DFT results

DFT (LDA) run on ordered Ta0.5Nb0.5N in P-6 finished: ΔHf = -1.82 eV per atom
MACE-MPA-0 (machine-learned potential) run on In4SnPb3 in I-42m finished: ΔHf = 0.08 eV per atom
DFT-r2SCAN run on 6R-tantalum disulphide (remark: doubtful: it includes the strain energy of another functional's geometry) finished: ΔHf = -1.20 eV per atom [lab value: TaS2 (hexagonal): formation enthalpy -354 kJ/mol (298 K)]
DFT (LDA) run on Nb6AlAu in Pm-3 finished: ΔHf = -0.16 eV per atom